Computed values

With PBEsol with a tuned U, we obtain for a hole carrier in MgO with applied lattice strains of −2% and −1% a self-trapping energy of 0.185 eV and an energy barrier for hopping of 0.362 eV.
Calculations on a single hole in the rutile polymorph of SnO2 subjected to +2% and −1% strains with HSE with exact exchange tuned to Koopmans' condition for each design yield a self-trapping energy of 0.295 eV, an energy barrier for hopping of 0.374 eV, an optical detrapping energy of 1.70 eV and a remaining energy (after removal of the hole) of 0.000 eV.
Calculations on h⁺ in Ga2O3 (corundum) at +3% and −1.4% strain with PBEsol with a tuned U yield a self-trapping energy of 0.585 eV, an energy barrier for hopping of 0.413 eV and an optical detrapping energy of 2.24 eV.